First-principles data

Within r²SCAN, Ca2Co2CuO5 (Amm2) is found to have a mean distance from Co to its 4 nearest neighbours of 1.912 Å.

Within rVV10, CoCrCuS4 (P222) is found to have a mean distance from Co to its 4 nearest neighbours of 2.203 Å.